Simulation summary

1. reduced-density amorphous InGaZnO4 (ρ = 4.75 g cm⁻³), Zn atom (neighbours O at 1.92, 1.97, 2.00 and 2.00 Å; nearest metal Zn at 3.17 Å; 3.14 Å from the defect) at an O vacancy holding one H (charge 0; as H on metal; the missing O was bonded to 2 In and 1 Ga; nearest metals Ga at 1.8 Å, In at 2.0 Å, In at 3.0 Å, Zn at 3.1 Å and In at 3.8 Å): HSE06 on r2SCAN geometries (remark: not checked against measurements; a learned potential made the glass; the isotropic part lacks core polarization; this form is never the stable one in HSE06) isotropic ⁶⁷Zn hyperfine coupling 6.7 MHz, principal ⁶⁷Zn hyperfine value (smallest in size) 5.7 MHz, principal ⁶⁷Zn hyperfine value (middle in size) 6.4 MHz, principal ⁶⁷Zn hyperfine value (largest in size) 8.1 MHz